| Formula | Symmetry | System | Functional | Result | experimental value |
|---|---|---|---|---|---|
| C4P2F12 | P-1 | - | r2SCAN+rVV10 | mass density 2.42 g/cm^3; decomposition energy ΔEd (compound minus competing phases) 632 meV atom⁻¹; energy of cohesion 4.23 eV/atom | - |
| Zn2SiO4-III | Pnma | - | r2SCAN+rVV10 | mass density 4.33 g/cm^3; decomposition energy ΔEd (compound minus competing phases) 14 meV atom⁻¹; energy of cohesion 5.07 eV/atom | Zn2SiO4 (willemite, R-3): density 4 g/cm³ |
| half-Heusler BiPtSc | - | - | r2SCAN+rVV10 | mass density 11.04 g/cm^3; energy of cohesion 5.31 eV/atom; density of states at the Fermi level 0.007 per eV per atom | - |
| Al2LaMg4 | Pnnm | no spin | r2SCAN | mass density 2.94 g/cm^3; energy of cohesion 2.75 eV/atom; density of states at the Fermi level 0.336 per eV per atom | - |
| DyGa2 | P6/mmm | - | r2SCAN | mass density 8.12 g/cm^3; decomposition energy ΔEd (compound minus competing phases) -76 meV atom⁻¹; density of states at the Fermi level 0.35 per eV per atom | - |
| ZrNF (zirconium nitride fluoride) | P21/c | - | r2SCAN | mass density 5.43 g/cm^3; decomposition energy ΔEd (compound minus competing phases) -100 meV atom⁻¹; energy of cohesion 6.61 eV/atom | - |
| Ta4W2Mo3 | P-3m1 | - | r2SCAN | mass density 15.33 g/cm^3; decomposition energy ΔEd (compound minus competing phases) 19 meV atom⁻¹; energy of cohesion 7.34 eV/atom; density of states at the Fermi level 0.53 per eV per atom | - |
| BiPbPt | P2/m | - | r2SCAN | mass density 12.64 g/cm^3; decomposition energy ΔEd (compound minus competing phases) 7 meV atom⁻¹; energy of cohesion 3.84 eV/atom; density of states at the Fermi level 0.46 per eV per atom | - |
| CaMnO3 | Pnma | - | r2SCAN+U | mass density 4.61 g/cm^3 | - |
| Mg4STe3 | Pmm2 | - | r2SCAN+rVV10 | mass density 3.51 g/cm^3; decomposition energy ΔEd (compound minus competing phases) 44 meV atom⁻¹; energy of cohesion 3.37 eV/atom | - |
| C2V3 | Cmcm | - | r2SCAN | mass density 6.06 g/cm^3; decomposition energy ΔEd (compound minus competing phases) 27 meV atom⁻¹; energy of cohesion 6.44 eV/atom; density of states at the Fermi level 0.45 per eV per atom | - |
| Ba2MgF6 | I4/mmm | - | r2SCAN | mass density 5.14 g/cm^3; decomposition energy ΔEd (compound minus competing phases) 7 meV atom⁻¹; energy of cohesion 5.30 eV/atom | - |
| Sc3CrO6 | R-3 | - | r2SCAN+U | mass density 4.14 g/cm^3; decomposition energy ΔEd (compound minus competing phases) -7 meV atom⁻¹ | - |
| Ag5Ga2 | C2/c | - | r2SCAN+rVV10 | mass density 9.70 g/cm^3; decomposition energy ΔEd (compound minus competing phases) 24 meV atom⁻¹; energy of cohesion 3.13 eV/atom; density of states at the Fermi level 0.26 per eV per atom | - |
| AgCd3 | P-6m2 | - | r2SCAN | mass density 9.21 g/cm^3; decomposition energy ΔEd (compound minus competing phases) 20 meV atom⁻¹; energy of cohesion 1.55 eV/atom; density of states at the Fermi level 0.27 per eV per atom | - |
| double perovskite strontium yttrium tantalate | - | - | r2SCAN | mass density 6.38 g/cm^3; decomposition energy ΔEd (compound minus competing phases) -45 meV atom⁻¹; energy of cohesion 6.74 eV/atom | - |
| Co3NaO6 | C2 | - | r2SCAN+U | mass density 4.32 g/cm^3; decomposition energy ΔEd (compound minus competing phases) 33 meV atom⁻¹ | - |
| B33 HfNi | Cmcm | - | r2SCAN | mass density 12.32 g/cm^3; decomposition energy ΔEd (compound minus competing phases) -75 meV atom⁻¹; energy of cohesion 6.01 eV/atom; density of states at the Fermi level 0.56 per eV per atom | - |
| FeScSi | Pnma | - | r2SCAN+rVV10 | mass density 4.65 g/cm^3; decomposition energy ΔEd (compound minus competing phases) -1 meV atom⁻¹; energy of cohesion 5.27 eV/atom; density of states at the Fermi level 0.61 per eV per atom | - |
| As2Se5 | Fdd2 | - | r2SCAN+rVV10 | mass density 4.22 g/cm^3; decomposition energy ΔEd (compound minus competing phases) 56 meV atom⁻¹; energy of cohesion 2.85 eV/atom | As2Se5 (amorphous, glass): density 4.53 g/cm³ |
| Ba2BiSb2 | Immm | - | r2SCAN+rVV10 | mass density 6.60 g/cm^3; decomposition energy ΔEd (compound minus competing phases) -4 meV atom⁻¹; energy of cohesion 3.54 eV/atom; density of states at the Fermi level 0.43 per eV per atom | - |
| InAlSb2 | P-4m2 | - | r2SCAN+rVV10 | mass density 5.03 g/cm^3; decomposition energy ΔEd (compound minus competing phases) 8 meV atom⁻¹; energy of cohesion 3.19 eV/atom | - |
| NiZn5 | P-62m | - | r2SCAN | mass density 8.17 g/cm^3; decomposition energy ΔEd (compound minus competing phases) 57 meV atom⁻¹; energy of cohesion 2.10 eV/atom; density of states at the Fermi level 0.31 per eV per atom | - |
| Hf4MgO24Sc10 | P-1 | no spin | r2SCAN | mass density 5.74 g/cm^3; energy of cohesion 7.23 eV/atom | - |